Simulation summary

Within scalar-relativistic Hartree-Fock, the Li–Fe pair (neutral atoms, isolated) (lowest-lying state found, measured from the free-atom dissociation limit) (remark: not checked against measurements) is found to have a potential energy of interaction with the atoms 1.3 Å apart of 6.927 eV, a potential energy of interaction with the atoms 1.4 Å apart of 5.578 eV, a potential energy of interaction with the atoms 1.5 Å apart of 4.472 eV, a potential energy of interaction with the atoms 1.6 Å apart of 3.582 eV, a potential energy of interaction with the atoms 1.8 Å apart of 2.299 eV and a potential energy of interaction with the atoms 2 Å apart of 1.480 eV.